First-principles data

[LAK on r2SCAN geometries] amorphous In-Ga-Zn oxide (In:Ga:Zn = 1:4:1), O atom (bonded to 2 Ga and 1 Zn; 3.32 Å from the defect) at interstitial H (charge -1; as a hydroxyl; nearest metals Ga at 2.5 Å, In at 2.7 Å, In at 2.8 Å, In at 3.2 Å and Ga at 3.2 Å) (remark: such values missed their lab check; a learned potential made the glass; metals trap two of the electrons, and in HSE06 such forms are almost never as stable as charge +1): ¹⁷O C_Q = 3.57 MHz
[HSE06 on r2SCAN geometries] amorphous In2O3, O atom (bonded to 4 In at 2.12 to 2.25 Å), defect-free quenched configuration #6 (remark: such values missed their lab check; a learned potential made the glass): ¹⁷O C_Q = -2.41 MHz
[HSE06 on r2SCAN geometries] amorphous indium gallium oxide with an atomic In:Ga ratio of 1:1, O atom (bonded to 1 In and 2 Ga at 1.86 to 2.15 Å) (the lower in coupling of 2 such), defect-free quenched configuration #6 (remark: such values missed their lab check; a learned potential made the glass): ¹⁷O C_Q = 4.51 MHz
[LAK on r2SCAN geometries] amorphous 5:1:6 indium-gallium-zinc oxide, O atom (of a hydroxyl; neighbours Zn at 2.01 Å (which has 4 O), In at 2.21 Å (6 O), In at 2.22 Å (6 O); H at 0.984 Å; 0.98 Å from the defect) at interstitial H (charge +1; as a hydroxyl; nearest metals Zn at 2.4 Å, Ga at 2.5 Å, In at 2.7 Å, In at 2.7 Å and In at 3.0 Å) (remark: such values missed their lab check; a learned potential made the glass; includes a lasting rearrangement of the glass): ¹⁷O C_Q = -5.51 MHz, quadrupolar asymmetry parameter ηQ = 0.08
[HSE06 on r2SCAN geometries] amorphous Ga-Zn oxide (Ga:Zn = 1:2), O atom (bonded to 1 Ga and 2 Zn; 2.75 Å from the defect) at interstitial H (charge -1; as H on metal; nearest metals Ga at 1.7 Å, Zn at 1.7 Å, Ga at 2.6 Å, Zn at 2.9 Å and Zn at 3.3 Å) (remark: such values missed their lab check; a learned potential made the glass; usually not the lowest form at this charge): ¹⁷O C_Q = 6.15 MHz
[LAK on r2SCAN geometries] amorphous gallium zinc oxide with an atomic Ga:Zn ratio of 5:1, O atom (bonded to 2 Ga and 1 Zn; 2.75 Å from the defect) at interstitial H (charge -1; as H on metal; nearest metals Ga at 1.7 Å, Zn at 1.7 Å, Ga at 3.0 Å, Ga at 3.1 Å and Ga at 3.2 Å) (remark: such values missed their lab check; a learned potential made the glass; usually not the lowest form at this charge; includes a lasting rearrangement of the glass): ¹⁷O C_Q = 4.50 MHz
[r²SCAN] amorphous 1:2:1 indium-gallium-zinc oxide, O atom (bonded to 2 Ga and 1 Zn at 1.85 to 1.96 Å), defect-free quenched configuration #8 (remark: such values missed their lab check; a learned potential made the glass): ¹⁷O C_Q = 5.55 MHz, quadrupolar asymmetry parameter ηQ = 0.42
[HSE06 on r2SCAN geometries] amorphous 3:1:1 indium-gallium-zinc oxide, O atom (bonded to 3 In and 1 Ga; 3.54 Å from the defect) at an O vacancy holding one H (charge +1; as H on metal; the missing O was bonded to 4 In; nearest metals In at 2.1 Å, In at 2.2 Å, In at 2.6 Å, In at 2.6 Å and In at 3.7 Å) (remark: such values missed their lab check; a learned potential made the glass): ¹⁷O C_Q = 2.72 MHz